DFT results

Q: What does rev-vdW-DF2 give for incoming H atom adsorbed on Mo(110) with 24.0 B per nm² already on the surface (lateral cell area: 1.75 nm²) (remark: the search may have missed a lower arrangement of the layer)?
A: The shortest H–B bond length between adsorbate and surface is 1.20 Å.